Simulation summary

Task: estimate the DFT (PBEsol) result for ZrTi3Si4 [Pmmm, no. 47].
Answer: lowest zone-center optical phonon frequency (negative if imaginary) 73.08 cm⁻¹

Task: estimate the DFT (PBEsol) result for SiGe [I-4m2, no. 119] (+3% uniaxial strain along [110], other dimensions held).
Answer: lowest zone-center optical phonon frequency (negative if imaginary) 80.53 cm⁻¹

Q: What does MACE-MPA-0 (machine-learned potential) give for Mg2STe [R3m, no. 160]?
A: The lowest zone-center optical phonon frequency (negative if imaginary) is 62.49 cm⁻¹.

Q: What does SevenNet-0+D3(BJ) (machine-learned potential) give for cubic NaTaO3 [Pm-3m] (-1.5% uniaxial strain along [001])?
A: The lowest zone-center optical phonon frequency (negative if imaginary) is -70.46 cm⁻¹.

Task: estimate the CHGNet 0.3.0 (machine-learned potential) result for hexagonal WC [P-6m2] (on the lattice of WN).
Answer: lowest zone-center optical phonon frequency (negative if imaginary) 389.2 cm⁻¹

Task: estimate the PET-OMat-S (machine-learned potential) result for hcp Al [P63/mmc, no. 194] (+1% biaxial strain in the (0001) plane).
Answer: lowest zone-center optical phonon frequency (negative if imaginary) 105.0 cm⁻¹

Q: What does rSCAN give for S [P3121, no. 152] (remark: doubtful: it relaxed to a cell whose proportions differ from the given one's by over 8%)?
A: The lowest zone-center optical phonon frequency (negative if imaginary) is 98.71 cm⁻¹.

Q: What does DFT (PBEsol) give for B2Al2P3As [Amm2, no. 38]?
A: The lowest zone-center optical phonon frequency (negative if imaginary) is 97.47 cm⁻¹.

Task: estimate the MACE-MPA-0 (machine-learned potential) result for Ni2AsSb [P-6m2] (at 4 GPa).
Answer: lowest zone-center optical phonon frequency (negative if imaginary) 130.0 cm⁻¹

Task: estimate the MACE-MPA-0+D3(BJ) (machine-learned potential) result for cubic perovskite YAlO3.
Answer: lowest zone-center optical phonon frequency (negative if imaginary) 54.46 cm⁻¹

Q: What does SevenNet-0 (machine-learned potential) give for LiBGeO4 [I-4, no. 82] (+2.4% biaxial strain in the (001) plane, other dimensions held)?
A: The lowest zone-center optical phonon frequency (negative if imaginary) is 210.4 cm⁻¹.

Task: estimate the DFT (PBEsol) result for HfZrS2Se2 [C2, no. 5].
Answer: lowest zone-center optical phonon frequency (negative if imaginary) 42.49 cm⁻¹, average high-frequency dielectric constant 6.051 and orientationally averaged refractive index in the long-wavelength limit 2.460